OH on non-crystalline Al₂O₃ with 7.2 F per nm², undissociated, 0.90 molecules/nm² | ωB97M-V//r2SCAN+rVV10 (remark: not checked against measurements; one small patch, and a learned potential made the glass; the surface is metastable, as it has a lower form) | binding energy to the surface (negative if bound): -1.63 eV
[TaO(OH)₃(H₂O)₂](aq) + C₆H₈O₇ ⇌ [Ta(C₆H₆O₇)(OH)₃(H₂O)](aq) + 2 H₂O, ligand, in any protonation state: citrate | r2SCAN-D4/SMD//B3LYP-D4 with 12 explicit outer waters (remark: not checked against measurements, and ωB97M-V/SMD's mean absolute error on binding constants is 1.8 log units) | log10(K_eq) at T = 25 °C: 5.5
the gas-phase reaction AlHEt2 → AlHEt + Et | CCSD(T)//PBE0-D3(BJ) (remark: not checked against measurements) | bond dissociation enthalpy, ΔH_298: 319.2 kJ mol⁻¹
a-Ga₂O₃, Ga atom (bonded to 5 O; 2.99 Å from the defect) at interstitial H (charge -1; as H on metal; nearest metals Ga at 1.6 Å, Ga at 1.9 Å, Ga at 2.8 Å, Ga at 2.9 Å and Ga at 2.9 Å) | r²SCAN (remark: not checked against measurements; a learned potential made the glass; usually not the lowest form at this charge; without the cell's charged background, about 0.2 eV higher per unit of positive charge; with the core hole its sign may differ) | Ga 1s binding energy shift without final-state effects, relative to the Ga average in the defect-free film: -0.21 eV | change in the atom's initial-state Ga 1s binding energy on introducing the defect: 0.07 eV
reaction Ir(EtCp)(cod)* → Ir(cyclo[CCH2CH2CHCHCH2CH2CH])(EtCp)* + H* on Ir(111) precovered with 5.6 NH per nm², 1.61 nm² cell, cod: 1,5-cyclooctadiene | optB88-vdW//rev-vdW-DF2 (remark: the same calculation in rev-vdW-DF2 missed its lab check on clean surfaces' barriers; the layer has a lower arrangement that the search missed; the layer rearranges into a higher form than its reference, and a lower one may exist; the search may have missed a lower arrangement of the layer) | activation energy from the adsorbed reactant: 1.41 eV
In-Zn-O in the amorphous phase (In:Zn at. ratio 1:1), In atom (neighbours O at 2.15, 2.21, 2.30 and 2.31 Å; nearest metal Zn at 3.13 Å; 2.02 Å from the defect) with the most spin in its sphere at an O vacancy (charge +1; the missing O was bonded to 2 In and 1 Zn; nearest metals In at 2.0 Å, Zn at 2.1 Å, In at 2.3 Å, In at 3.1 Å and Zn at 3.8 Å) | r²SCAN (remark: not checked against measurements; a learned potential made the glass; it may ionize in a larger cell; this method's Ga and In couplings were 30 to 70% too small in two measured radicals; the isotropic part lacks core polarization; this form is never the stable one in HSE06) | a_iso(¹¹⁵In): 4940 MHz | ¹¹⁵In A-tensor principal value (smallest by absolute value): 4858 MHz | intermediate-magnitude principal value of the ¹¹⁵In hyperfine tensor: 4864 MHz | ¹¹⁵In hyperfine coupling tensor principal component (largest in magnitude): 5096 MHz
neutral Si–N hydrolysis of Si(NH₂)₃-NH₂ (Si3N4 cluster model) in water, microsolvated by 3 additional waters, in pure water, associative channel | DLPNO-CCSD(T)/CBS//B3LYP-D4 plus ωB97M-V/SMD solvation (remark: this method missed its lab check) | Gibbs free energy of the reactant complex relative to the separated reactants at 25 °C: 15.0 kJ mol⁻¹ | Gibbs energy of activation Δ‡G for TS1 measured from the isolated reactants (formation of the Si-O bond, 25 °C): 83.5 kJ mol⁻¹ | relative free energy ΔG of the adduct IM1 at 25 °C (separated reactants taken as zero): -4.7 kJ mol⁻¹ | Gibbs energy ΔG of the 2nd intermediate (addition complex) relative to the infinitely separated reactants at 25 °C: -3.7 kJ mol⁻¹ | Gibbs free energy of TS2 (Si–N bond cleavage) relative to the separated reactants at 25 °C: -2.1 kJ mol⁻¹ | ΔG(separated reactants → product complex) at 25 °C: -60.8 kJ mol⁻¹
non-crystalline InGaZnO₄ formed by cooling at 270 kelvin per picosecond, O atom (bonded to 1 In, 1 Ga and 2 Zn; 3.94 Å from the defect) at interstitial H (charge -1; as a hydroxyl; nearest metals Zn at 2.6 Å, In at 2.7 Å, In at 2.7 Å, In at 2.7 Å and In at 2.9 Å) | HSE06 on r2SCAN geometries (remark: such values missed their lab check; a learned potential made the glass; it may ionize in a larger cell; metals trap two of the electrons, and in HSE06 such forms are almost never as stable as charge +1) | NQCC C_Q for ¹⁷O: -2.76 MHz
the gas-phase ion-pair formation e⁻ + Sn(allyl) → Sn⁺ + allyl⁻ + e⁻ | r2SCAN-D4//ωB97X-D3(BJ) (remark: not checked against measurements) | thermochemical threshold at 0 K: 8.92 eV
the aqueous cleavage of the Hf-O bond of Hf(OH)3-OZr(OH)3 (a cluster model of doped or mixed HfO2) by HF, 3 further explicit waters, etchant at 1 mol/L, a path on which the metal first binds the new group | ωB97M-V/SMD//B3LYP-D4 (remark: this method missed its lab check; the change with temperature is unreliable; the metal has fewer neighbors than in many solids, so may react far more easily than its film; the metal may hold too few waters; ωB97M-V's barriers on metals are below measured ones; forms with a further bridge, which can be much lower, were left out) | Gibbs free energy of activation ΔG‡ at 80 °C for the greatest climb from the reactants or any previously reached minimum: 80.2 kJ mol⁻¹ | common logarithm of the transition-state theory (TST) rate per bond per second in 1 molar etchant at 80 °C: 1.0
a-Si₃N₄ with 4.3 NH₂/nm² and 4.3 NH/nm², C atom (in a molecule with no bond to the surface; bonded to H and 2 O) of intact adsorbed HCOOH, 0.86 nm⁻² coverage | r2SCAN ΔSCF on r2SCAN+rVV10 geometries (remark: not checked against measurements; one small patch, and a learned potential made the glass; the surface is metastable, as it has a lower form) | initial-state part of the C 1s shift (relative to C bonded to H and 2 O in gaseous HCOOH): -1.05 eV
the gas-phase ion-pair formation e⁻ + SiCl3(OSiH3) → SiCl3⁻ + SiH3O⁺ (rearranged) + e⁻ | CCSD(T)//ωB97X-D3(BJ) (remark: not checked against measurements) | thermochemical threshold at 0 K: 9.13 eV